We ran HSE06 on r²SCAN+rVV10 geometries on the 180° domain wall on (110) in tetragonal PbTiO3 (at -1% biaxial strain across the polar axis) (remark: not checked against measurements; may not be converged with the cell's length) and found that its energy barrier for domain-wall motion by one step, per unit area is 249.8 mJ/m². We ran r²SCAN+rVV10 on a 180° ferroelectric domain wall lying in the (10-10) plane of wurtzite BN (the zigzag inversion boundary IDB*) (remark: not checked against measurements; the path didn't fully converge) and found that its energy barrier for domain-wall motion by one step, per unit area is 1618.4 mJ/m² and its Ec for barrierless motion of the whole domain wall (0 K) is 64 MV/cm.